DFT results

Cu9SbAs2S12 in I-42m by r2SCAN with spin–orbit coupling (remark: The undoped crystal's own electrons and holes change the coefficient by 10 μV/K or more up to 10²⁰ per cm³ at 300 K, up to 10²⁰ at 600 K and up to 10²¹ at 900 K, and the second set's often at heavier doping and lower temperature too. Those values hang on the overlap, and on giving electrons and holes the same relaxation time. r2SCAN can close a real gap. HSE06 gives these bands a gap of 0.62 eV) => thermoelectric power of the undoped crystal at 300 K with density-of-states scattering -50 μV/K, thermoelectric power of the undoped crystal at 600 K with density-of-states scattering -38 μV/K, thermoelectric power of the undoped crystal at 900 K with density-of-states scattering -28 μV/K
antiperovskite InSc3C by r2SCAN with spin–orbit coupling (remark: The undoped crystal's own electrons and holes change the coefficient by 10 μV/K or more up to 10²⁰ per cm³ at 300 K, up to 10²⁰ at 600 K and up to 10²¹ at 900 K, and the second set's often at heavier doping and lower temperature too. Those values, of which some even have their sign reversed, hang on the overlap, and on giving electrons and holes the same relaxation time. r2SCAN can close a real gap. HSE06 gives these bands no gap) => thermoelectric power of the undoped crystal at 300 K with density-of-states scattering 22 μV/K, thermoelectric power of the undoped crystal at 600 K with density-of-states scattering 16 μV/K, thermoelectric power of the undoped crystal at 900 K with density-of-states scattering 7 μV/K
NbCuO3 in P21/c by r2SCAN with spin–orbit coupling (remark: The undoped crystal's own electrons and holes change the coefficient by 10 μV/K or more up to 10¹⁸ per cm³ at 600 K and up to 10²⁰ at 900 K, and the second set's often at heavier doping and lower temperature too. Those values, of which some even have their sign reversed, hang on the gap, and on giving electrons and holes the same relaxation time. r2SCAN usually makes a gap too narrow. HSE06 gives these bands a gap of 1.80 eV) => thermoelectric power of the undoped crystal at 600 K with density-of-states scattering -682 μV/K, thermoelectric power of the undoped crystal at 900 K with density-of-states scattering -474 μV/K
ZnCd2Se2S in Cmc21 by r2SCAN with spin–orbit coupling => thermoelectric power of the undoped crystal at 900 K with density-of-states scattering -815 μV/K
SnS2 in R-3m by r2SCAN with spin–orbit coupling => thermoelectric power of the undoped crystal at 900 K with density-of-states scattering -977 μV/K
Bi2Ba5O2 in P4/mmm by HSE06 with spin–orbit coupling => thermoelectric power of the undoped crystal at 300 K with density-of-states scattering 120 μV/K, thermoelectric power of the undoped crystal at 600 K with density-of-states scattering 67 μV/K, thermoelectric power of the undoped crystal at 900 K with density-of-states scattering 37 μV/K
InMg2SbN4 in Pmn21 by r2SCAN with spin–orbit coupling => thermoelectric power of the undoped crystal at 900 K with density-of-states scattering -815 μV/K
Sc2YN3 in P-3m1 by HSE06 with spin–orbit coupling => thermoelectric power of the undoped crystal at 600 K with density-of-states scattering -372 μV/K, thermoelectric power of the undoped crystal at 900 K with density-of-states scattering -305 μV/K
Pt4Zr2HfSb4 in I-42m by r2SCAN with spin–orbit coupling (remark: The undoped crystal's own electrons and holes change the coefficient by 10 μV/K or more up to 10¹⁸ per cm³ at 900 K, and the second set's often at heavier doping and lower temperature too. Those values hang on the gap, and on giving electrons and holes the same relaxation time. HSE06 gives these bands a gap of 1.15 eV) => thermoelectric power of the undoped crystal at 600 K with density-of-states scattering -662 μV/K, thermoelectric power of the undoped crystal at 900 K with density-of-states scattering -430 μV/K
MgB2C2 in Cmce by HSE06 with spin–orbit coupling => thermoelectric power of the undoped crystal at 900 K with density-of-states scattering -327 μV/K
CdAg2GeO4 in I-4 by r2SCAN with spin–orbit coupling (remark: The undoped crystal's own electrons and holes change the coefficient by 10 μV/K or more up to 10²⁰ per cm³ at 300 K, up to 10²⁰ at 600 K and up to 10²¹ at 900 K, and the second set's often at heavier doping and lower temperature too. Those values, of which some even have their sign reversed, hang on the overlap, and on giving electrons and holes the same relaxation time. r2SCAN can close a real gap. HSE06 gives these bands a gap of 0.83 eV) => thermoelectric power of the undoped crystal at 300 K with density-of-states scattering -100 μV/K, thermoelectric power of the undoped crystal at 600 K with density-of-states scattering -87 μV/K, thermoelectric power of the undoped crystal at 900 K with density-of-states scattering -82 μV/K
Bi2Se2S in R3m by r2SCAN with spin–orbit coupling (remark: The undoped crystal's own electrons and holes change the coefficient by 10 μV/K or more up to 10¹⁸ per cm³ at 300 K, up to 10¹⁹ at 600 K and up to 10²⁰ at 900 K, and the second set's often at heavier doping and lower temperature too. Those values, of which some even have their sign reversed, hang on the gap, and on giving electrons and holes the same relaxation time. r2SCAN usually makes a gap too narrow. HSE06 gives these bands a gap of 0.38 eV) => thermoelectric power of the undoped crystal at 300 K with density-of-states scattering -356 μV/K, thermoelectric power of the undoped crystal at 600 K with density-of-states scattering -218 μV/K, thermoelectric power of the undoped crystal at 900 K with density-of-states scattering -153 μV/K
thallium bismuth sulfide in R-3m by HSE06 with spin–orbit coupling => thermoelectric power of the undoped crystal at 300 K with density-of-states scattering -92 μV/K, thermoelectric power of the undoped crystal at 600 K with density-of-states scattering -66 μV/K, thermoelectric power of the undoped crystal at 900 K with density-of-states scattering -58 μV/K
Ca3GeN3 in R-3 by HSE06 with spin–orbit coupling => thermoelectric power of the undoped crystal at 900 K with density-of-states scattering -654 μV/K
arsenic in Cmce by HSE06 with spin–orbit coupling => thermoelectric power of the undoped crystal at 300 K with density-of-states scattering -259 μV/K, thermoelectric power of the undoped crystal at 600 K with density-of-states scattering -153 μV/K, thermoelectric power of the undoped crystal at 900 K with density-of-states scattering -98 μV/K
fibrous red phosphorus in P-1 by r2SCAN with spin–orbit coupling => thermoelectric power of the undoped crystal at 900 K with density-of-states scattering 302 μV/K
Mo2RuSe4 in P-1 by r2SCAN with spin–orbit coupling (remark: The undoped crystal's own electrons and holes change the coefficient by 10 μV/K or more up to 10¹⁸ per cm³ at 600 K and up to 10¹⁹ at 900 K, and the second set's often at heavier doping and lower temperature too. Those values, of which some even have their sign reversed, hang on the gap, and on giving electrons and holes the same relaxation time. r2SCAN usually makes a gap too narrow. HSE06 gives these bands a gap of 0.85 eV) => thermoelectric power of the undoped crystal at 300 K with density-of-states scattering 21 μV/K, thermoelectric power of the undoped crystal at 600 K with density-of-states scattering 30 μV/K, thermoelectric power of the undoped crystal at 900 K with density-of-states scattering 11 μV/K
MgAg2SiTe4 in I-42m by HSE06 with spin–orbit coupling => thermoelectric power of the undoped crystal at 600 K with density-of-states scattering -879 μV/K, thermoelectric power of the undoped crystal at 900 K with density-of-states scattering -543 μV/K
o-silicon phosphide by r2SCAN with spin–orbit coupling => thermoelectric power of the undoped crystal at 900 K with density-of-states scattering -307 μV/K
niobium oxide diiodide in C2 by r2SCAN with spin–orbit coupling (remark: The undoped crystal's own electrons and holes change the coefficient by 10 μV/K or more up to 10¹⁹ per cm³ at 900 K, and the second set's often at heavier doping and lower temperature too. Those values, of which some even have their sign reversed, hang on the gap, and on giving electrons and holes the same relaxation time. r2SCAN usually makes a gap too narrow. HSE06 gives these bands a gap of 1.61 eV) => thermoelectric power of the undoped crystal at 600 K with density-of-states scattering -728 μV/K, thermoelectric power of the undoped crystal at 900 K with density-of-states scattering -544 μV/K
ordered In0.25Al0.75Sb in P-43m by r2SCAN with spin–orbit coupling (remark: The undoped crystal's own electrons and holes change the coefficient by 10 μV/K or more up to 10¹⁸ per cm³ at 900 K, and the second set's often at heavier doping and lower temperature too. Those values hang on the gap, and on giving electrons and holes the same relaxation time. r2SCAN usually makes a gap too narrow. HSE06 gives these bands a gap of 1.27 eV) => thermoelectric power of the undoped crystal at 600 K with density-of-states scattering -420 μV/K, thermoelectric power of the undoped crystal at 900 K with density-of-states scattering -212 μV/K
lead(II) telluride in P63/mmc by r2SCAN with spin–orbit coupling (remark: The undoped crystal's own electrons and holes change the coefficient by 10 μV/K or more up to 10²⁰ per cm³ at 300 K, up to 10²¹ at 600 K and up to 10²¹ at 900 K, and the second set's often at heavier doping and lower temperature too. Those values hang on the overlap, and on giving electrons and holes the same relaxation time. r2SCAN can close a real gap. HSE06 gives these bands no gap) => thermoelectric power of the undoped crystal at 300 K with density-of-states scattering -74 μV/K, thermoelectric power of the undoped crystal at 600 K with density-of-states scattering -54 μV/K, thermoelectric power of the undoped crystal at 900 K with density-of-states scattering -44 μV/K
PtLi2H2 in Immm by HSE06 with spin–orbit coupling => thermoelectric power of the undoped crystal at 300 K with density-of-states scattering 11 μV/K, thermoelectric power of the undoped crystal at 600 K with density-of-states scattering 18 μV/K, thermoelectric power of the undoped crystal at 900 K with density-of-states scattering 22 μV/K
monoclinic zinc diarsenide by HSE06 with spin–orbit coupling => thermoelectric power of the undoped crystal at 600 K with density-of-states scattering -681 μV/K, thermoelectric power of the undoped crystal at 900 K with density-of-states scattering -425 μV/K